Calculated properties

Sn4P3 (R-3m)
functional: r2SCAN + Boltzmann transport with electron-phonon scattering
remark: this method missed its lab check
ρ$_{a}$(295 K), phonon-limited: 18.0 uOhm cm
c-axis phonon-limited resistivity at 295 K: 36.1 uOhm cm
electron-phonon resistivity ρ$_{e}$-ph at 295 K (inverse of the orientationally averaged conductivity): 21.6 uOhm cm
electron mean free path λ at 295 K, from the ρλ product and the phonon-limited resistivity: 9.21 nm